{"formula": "GeWO4", "sg": "Cmmm", "xc": "r2SCAN+U", "bulk modulus B [GPa]": 262}
{"formula": "Ni16Nb6Ge3As4", "sg": "R-3m", "xc": "r2SCAN meta-GGA", "bulk modulus B [GPa]": 218}
{"formula": "MgHo2CaSe4", "sg": "I4/mmm", "xc": "r2SCAN meta-GGA", "bulk modulus B [GPa]": 73}
{"formula": "SrIrAl", "sg": "P4/nmm", "xc": "r2SCAN+rVV10", "bulk modulus B [GPa]": 47}
{"formula": "IrNb3B4", "sg": "P-6m2", "xc": "r2SCAN meta-GGA", "bulk modulus B [GPa]": 278}
{"formula": "Hf6Sc2Ba9O23F2", "sg": "I4/mmm", "xc": "r2SCAN meta-GGA", "bulk modulus B [GPa]": 142}
{"formula": "PdNiMo", "sg": "Pmmn", "xc": "r2SCAN meta-GGA", "bulk modulus B [GPa]": 244}
{"formula": "X1-gadolinium orthosilicate", "xc": "r2SCAN meta-GGA", "bulk modulus B [GPa]": 138}